{"compound": "zinc-blende InSb", "space_group": "F-43m", "system": "Mn on In's site", "method": "r²SCAN+rVV10", "nearest-neighbour distance dNN of Mn (neighbour: Sb), charge -1 [Å]": 2.70, "off-center displacement of Mn (charge state -1) [Å]": 0.10}